Computed values

When N12P6SZn4 (I-43m, No. 217) (ion: Ag, by: interstitial) is calculated with the learned potential PET-MAD (on structures that it relaxed and DFT didn't), the migration barrier for interstitial Ag, by a learned potential is 2.42 eV and the migration barrier for interstitial Ag in all three directions, by a learned potential is 2.42 eV.